According to PBEsol ΔSCF on r²SCAN+rVV10 geometries, a surface Ru atom (bonded to 9 Ru, and to Cl and Si of the adsorbate; 1.2 Å below the adsorbate-free surface's top heavy atom) beside reacted SiH3Cl (split into ClHSi (on O and Ru) and 2 × H (on Ru)) on Ru(0001) with a quarter monolayer of atomic oxygen adsorbed at hcp hollows in a (2×2) arrangement (coverage 0.99 per nm²) (remark: its lab check passed, but had no case like this; other products may be lower) has a Ru 3d5/2 BE (vs. E_F, one-point calibration to experiment) of 279.76 eV and a Ru 3d5/2 BE shift from the substrate signal of -0.23 eV.